First-principles data

CaAs2O6 in P-31m by an independent-particle absorption spectrum (r2SCAN, shifted to G0W0's gap) → birefringence at 230 nm 0.073, refractive index at 230 nm 1.90, theoretical height of the onset of absorption above the band gap 0.32 eV; vs observed: refractive index = 1.635 (at 589 nm, greatest principal value)
Mg3SnBr6Cl2 in P-3m1 by an independent-particle absorption spectrum (r2SCAN+rVV10, shifted to G0W0's gap) → birefringence at 230 nm 0.046, refractive index at 230 nm 2.49, theoretical height of the onset of absorption above the band gap 0.46 eV
As8O11 in P1 by an independent-particle absorption spectrum (r2SCAN, shifted to G0W0's gap) → birefringence at 230 nm 0.411, refractive index at 230 nm 2.10, theoretical height of the onset of absorption above the band gap 0.25 eV
CaAl2Se4 in Cccm by an independent-particle absorption spectrum (r2SCAN, shifted to G0W0's gap) → birefringence at 230 nm 0.382, refractive index at 230 nm 3.59, theoretical height of the onset of absorption above the band gap 0.24 eV